Be9BO9N (Cm), (10-2) surface
functional: DFT-r2SCAN
specific surface energy: 1.49 J m-2

monoclinic Cu4Li22O13 (C2/m)
functional: DFT-HSE06
calculated band gap Eg: 3.33 eV

tetragonal InCd2LiTe4(110) surface (I-4)
functional: DFT-r2SCAN
remark: may be polar
specific surface energy: 0.35 J m-2

trigonal Ni2P2O7 (nickel(II) pyrophosphate) (P-31m)
functional: r2SCAN+U
net spin moment: 0.00 μB per atom

YSc2Ge (Pnma)
functional: DFT-r2SCAN
calculated density: 4.39 g/cm^3
ΔE vs. competing phases: 27 meV per atom
cohesive energy Ec: 4.63 eV atom⁻¹
electronic density of states at the Fermi level N(EF): 0.65 per eV per atom

orthorhombic CuNiZr (Cmcm), non-spin-polarized
functional: DFT-r2SCAN
calculated density: 8.02 g/cm^3
cohesive energy Ec: 5.09 eV atom⁻¹
electronic density of states at the Fermi level N(EF): 0.533 per eV per atom

triclinic Y2SbO5 (P1)
functional: r2SCAN+rVV10
E_f: -3.08 eV atom⁻¹

cubic MnTa15C16 (Im-3m)
functional: DFT-r2SCAN
rigidity modulus: 211 GPa
E-modulus: 519 GPa

tetragonal CuPdMg (P4mm)
functional: DFT-r2SCAN
cell volume per atom: 14.4 Å^3/atom

tetragonal GaMn2ThSi(103) surface (I4mm)
functional: DFT-r2SCAN
specific surface energy: 1.40 J m-2

Co2RhSb3 (P2/m)
functional: r2SCAN+rVV10
E_f: -0.24 eV atom⁻¹

rhombohedral TiAl2MgO6 (R-3)
functional: r2SCAN+rVV10
net spin moment: 0.00 μB per atom